{"compound": "double perovskite LiLa2NbO6", "system": "holes in the valence band", "method": "r2SCAN with spin–orbit coupling", "absolute Seebeck coefficient S(T = 900 K) at doping level N = 1e+18 cm⁻³ [uV/K]": 869, "absolute Seebeck coefficient S(T = 900 K) at doping level N = 1e+19 cm⁻³ [uV/K]": 671, "absolute Seebeck coefficient S(T = 900 K) at doping level N = 1e+20 cm⁻³ [uV/K]": 473, "absolute Seebeck coefficient S(T = 900 K) at doping level N = 1e+21 cm⁻³ [uV/K]": 275}
{"compound": "BaSr5S6", "space_group": "C2/m", "system": "electrons", "method": "r2SCAN with spin–orbit coupling", "absolute Seebeck coefficient S(T = 900 K) at doping level N = 1e+18 cm⁻³ [uV/K]": -639, "absolute Seebeck coefficient S(T = 900 K) at doping level N = 1e+19 cm⁻³ [uV/K]": -442, "absolute Seebeck coefficient S(T = 900 K) at doping level N = 1e+20 cm⁻³ [uV/K]": -248, "absolute Seebeck coefficient S(T = 900 K) at doping level N = 1e+21 cm⁻³ [uV/K]": -86}